Crystal & System & Theory & Remark & Length of the breaking Rh-C bond in the transition state [Å] & ν‡ (magnitude of the imaginary frequency, fixed slab) [1/cm] & net adsorbate charge at the transition state from Bader analysis [e] & Zero-point energy correction to the forward activation energy [eV] \\
\hline
the reaction Rh(Cp)* → Rh* + (Cp)* on Rh(111) precovered with 7.9 CO per nm² & 1.01 nm² cell & rev-vdW-DF2 & a lower path may have been missed; DFT didn't follow the whole path & 2.66 & 36 & 0.80 & -0.06 \\